First-principles data

Compound	System	Functional	Remark	Result
amorphous GeS2	reaction Ge-S + HCl → Ge-Cl + H-S of one molecule with one Ge-S bond, at one 2.34 Å bond picked for a low transition state, with the attacked Ge bonded to 2 S, and the leaving S to 2 Ge at an angle of 83° to the bond	PBE0-D3(BJ) on r2SCAN+rVV10 geometries	barely checked against measurements; a learned potential made the glass; probably about 0.2 eV too low, to judge by coupled cluster on molecules	energy of the transition state with respect to the separated reactants (free molecule and glass) 0.17 eV; energy barrier relative to the most stable pre-reaction complex at the bond 0.27 eV
α-germanium	complex formed by a substitutional S dopant and a vacancy, in its lowest form at each charge	r²SCAN	-	relaxation volume at charge +1, Fermi level at the top of the valence band -14.4 Å³; ΔV_rel (q = +1, E_F = E_C) -7.0 Å³; (dE_f/dε_∥)_min over orientations, (001) biaxial strain, tension positive, q = +1, E_F = E_VBM 60 meV/%; biaxial strain coefficient of the defect formation energy ((001) plane, tensile positive), highest value over all orientations, charge state +1, Fermi energy at the valence-band edge 132 meV/%; rate of change of the formation energy with uniaxial-stress tensile strain along [110], q = +1, Fermi energy at the valence band edge, lowest value over orientations -21 meV/%; upper limit over orientations of the formation energy vs. tensile strain slope, uniaxial stress along [110], charge +1, Fermi energy at the valence band edge 151 meV/%
aqueous Sn(OH)-OSnOH + OH⁻ reaction (Sn–O cleavage, SnO cluster model)	3 further explicit waters, etchant at 1 mol/L, hydrolysis	PBE0-D3(BJ)/SMD//B3LYP-D4	this method missed its lab check; includes the metal's uptake of water; the metal may hold too few waters; forms with a further bridge, which can be much lower, were left out	Gibbs energy change ΔG for forming the prereaction complex from the separated reactants at 25 °C -92.3 kJ mol⁻¹; Gibbs free energy change from the separated reactants to the product complex at 25 °C -76.1 kJ mol⁻¹
reaction of H₃PO₄ with Ge(OH)₃–OSiH₃ (model compound for oxidized SiGe) that cleaves the Ge–O linkage in aqueous solution	no further explicit waters, etchant at 1 mol/L, associative path	PBE0-D3(BJ)/SMD//B3LYP-D4	this method missed its lab check	Gibbs energy change ΔG for forming the prereaction complex from the separated reactants at 25 °C 8.5 kJ mol⁻¹; ΔG_TS1 referenced to the separate reactants (Ge–O bond making and H transfer, T = 25 °C) 42.0 kJ mol⁻¹; G_rel of the intermediate (adduct, 25 °C, separated reactants as reference) 33.6 kJ mol⁻¹; free energy of the second transition state (Ge–O bond breaking) relative to the isolated reactants at 25 °C 37.2 kJ mol⁻¹; Gibbs free energy change from the separated reactants to the product complex at 25 °C 12.3 kJ mol⁻¹